formula; symmetry; system; method; remark; result; lab value
Y5N; C2/m; -; AM05; -; theoretical energy band gap 0.00 eV; -
RbCuC2; P4/mmm; -; DFT-HSE06; -; theoretical lowest direct band-gap energy E_dir 3.303 eV; -
AlB3N4; P-43m; at 4 GPa; PET-OMat-S (machine-learned potential); -; "mean phonon thermal conductivity κ_ph at a temperature of 300 K 122.7 W/m-K; mean κ_lat of the monoisotopic crystal at T = 300 K 129.7 W/m-K"; -
wurtzite CdSe; P63mc; -0.5% biaxial strain in the (0001) plane; r2SCAN0; -; theoretical energy band gap 2.61 eV; unstrained CdSe (P63mc): band gap 1.7 eV (300 K)
FeTi4; I4/m; +0.8% equibiaxial strain in (001); BEEF-vdW; -; "mean density of states in a window of roughly ±0.2 eV centred on E_F 1.343 states/eV per atom; energy relative to the unstrained structure 0.938 meV atom⁻¹; average in-plane stress (tensile positive) 1.852 GPa"; -
ordered GaP0.8Sb0.2; R3m; at 3 GPa; DFT-PBEsol; -; atomic volume 20.9 A^3/atom; -
BaCa5HfO8; Immm; -; MACE-MPA-0 (machine-learned potential); -; atomic volume 15.9 A^3/atom; -
SiC; P42/mnm; -1% strain applied along the [100] axis; PBE0; -; theoretical energy band gap 3.71 eV; unstrained SiC (4H): band gap 3.2 eV (approximate value)
AlZnAgTi; F-43m; -; r2SCAN+SOC; -; "mean density of states in a window of roughly ±0.2 eV centred on E_F 0.595 states/eV per atom; average Fermi velocity 3.091 10⁵ m/s"; -
AlPdBaSi2; I4mm; -; DFT-r2SCAN; -; "ρ 5.218 g/cm3; mean NN distance 2.691 Å; lattice parameter along the a axis 4.467 Å; lattice constant c 10.43 Å; Al-site bond length averaged over the 5 nearest neighbours 2.668 Å"; -
SnO; Pmn21; +2% biaxial strain in the (001) plane; DD-r2SCANH; -; theoretical lowest direct band-gap energy E_dir 3.478 eV; unstrained SnO (P4/nmm): smallest direct gap 2.27 eV
Ga4In3PAs6; Cm; -; GFN1-xTB (tight binding); -; atomic volume 24.4 A^3/atom; -
Lu2NSeF; C2/m; -; AM05; -; theoretical energy band gap 1.83 eV; -
Lu4N2O3; C2/m; -; DFT-r2SCAN; -; "lattice parameter along the a axis 10.91 Å; unit cell dimension b 3.319 Å; lattice constant c 8.505 Å; ρ 9.878 g/cm3; mean NN distance 2.186 Å; β (conventional cell) 122.1 degrees"; -
NiCoZrHf; Amm2; -; SevenNet-0 (machine-learned potential); -; heat of formation -0.44 eV atom⁻¹; -
ordered MgS0.5Se0.25Te0.25; C2/m; -; PET-OMat-S (machine-learned potential); -; atomic volume 20.8 A^3/atom; -
Fe3Mn5N2; I4/mmm; -; MACE-MPA-0 (machine-learned potential); -; "speed of sound (shear waves, polycrystal) 3.433 km s⁻¹; Debye temperature from elastic wave velocities 521.0 K"; -
ZnCd2BeTe4; R3m; +2% equibiaxial strain in (0001); DFT-HSE06; without LO-TO splitting; maximum zone-center phonon frequency (no LO-TO splitting) 471 cm^-1; -
PtNi; R-3m; in the RuPt lattice; DFT-PBEsol; -; minimum optical phonon frequency ω_min at the Γ point (imaginary modes negative) 36.98 cm^-1; -
Na2Mg2PAs; P4mm; -; LAK; doubtful: the cell isn't fully relaxed; m_e* 0.70 m_e; -
NbYSi; P4/nmm; -; PET-OMat-S (machine-learned potential); -; atomic volume 20.9 A^3/atom; -
BiIrTi6; Pm-3; +0.5% equibiaxial strain in (001); DFT-PBEsol; -; atomic volume 16.6 A^3/atom; -
InScO3; Imma; -; mTASK; -; directional harmonic mean hole mass ⟨1/m_h*⟩⁻¹ 1.240 m_e; -
AcLuSe3; Cmcm; -; DFT-PBEsol; -; theoretical lowest direct band-gap energy E_dir 0.980 eV; -
CaTiF6; C2/m; -; DFT-PBEsol; -; "minimum optical phonon frequency ω_min at the Γ point (imaginary modes negative) 19.77 cm^-1; mean electronic dielectric constant ε_∞ 2.154; zero-frequency electronic refractive index (directional average) 1.468"; -
GaSc3; Pm-3m; -; mBEEF; -; heat of formation -0.30 eV atom⁻¹; -
Bi2Mn2Ca; P-3m1; -; DFT (LDA); not the ground state; theoretical energy band gap 0.00 eV; -
marcasite-type RuN2; -; at 3 GPa; DFT-HSE06; -; atomic volume 8.7 A^3/atom; -
NiPt2Fe; P4/mmm; -; r2SCAN+SOC; -; net spin moment 1.27 μ_B/atom; -
Al4NbSc; F-43m; -; DFT-HSE06; -; minimum optical phonon frequency ω_min at the Γ point (imaginary modes negative) 141.4 cm^-1; -
Pt2Al; Cmc21; -; DFT-r2SCAN; -; mean density of states in a window of roughly ±0.2 eV centred on E_F 0.459 states/eV per atom; -
Cd2Ba2O2SeTe; P3m1; -; SevenNet-0 (machine-learned potential); -; bulk modulus K 47 GPa; -